Formula & Symmetry & Theory & Result \\
\hline
Sn$_2$Al$_4$Y$_3$ & C2/m & r2SCAN & density of states at the Fermi level with spin-orbit coupling 0.34 per eV per atom \\
Ag$_2$IrMg$_4$ & R$\bar{3}$m & r2SCAN & density of states at the Fermi level with spin-orbit coupling 0.44 per eV per atom \\
TiSb & Cmcm & r2SCAN & density of states at the Fermi level with spin-orbit coupling 0.57 per eV per atom \\
AgBa$_2$Sb$_3$ & Fmmm & r2SCAN+rVV10 & density of states at the Fermi level with spin-orbit coupling 0.30 per eV per atom \\
BaRhPdBi2 & P21/m & r2SCAN+rVV10 & density of states at the Fermi level with spin-orbit coupling 0.60 per eV per atom \\
AcPd4Cd & F-43m & r2SCAN & density of states at the Fermi level with spin-orbit coupling 0.47 per eV per atom \\
AuNbTi & P4/nmm & r2SCAN & density of states at the Fermi level with spin-orbit coupling 0.87 per eV per atom \\
Ni$_2$BiO$_4$ & Fd$\bar{3}$m & r2SCAN+U & density of states at the Fermi level with spin-orbit coupling 0.22 per eV per atom \\
SnInSr$_4$N$_2$ & Amm2 & r2SCAN+rVV10 & density of states at the Fermi level with spin-orbit coupling 0.27 per eV per atom \\
LaOTeS2 & P4/nmm & r2SCAN & density of states at the Fermi level with spin-orbit coupling 0.15 per eV per atom \\
Al$_2$PdIr$_2$CoTi$_2$ & P$\bar{4}$m2 & r2SCAN & density of states at the Fermi level with spin-orbit coupling 0.44 per eV per atom \\
Pt$_{12}$NbTi$_3$ & P4/mmm & r2SCAN & density of states at the Fermi level with spin-orbit coupling 0.54 per eV per atom; cohesive energy per atom with spin-orbit coupling (SOC) 5.94 eV per atom \\
CuPt$_2$B$_2$ & I4/mmm & r2SCAN & density of states at the Fermi level with spin-orbit coupling 0.18 per eV per atom; cohesive energy per atom with spin-orbit coupling (SOC) 5.46 eV per atom \\
LaEuAu2 & P21/m & r2SCAN & density of states at the Fermi level with spin-orbit coupling 0.92 per eV per atom \\
MgAg6Au5 & C2/m & r2SCAN & density of states at the Fermi level with spin-orbit coupling 0.29 per eV per atom \\
InPt$_2$La & P6$_3$/mmc & r2SCAN & density of states at the Fermi level with spin-orbit coupling 0.49 per eV per atom \\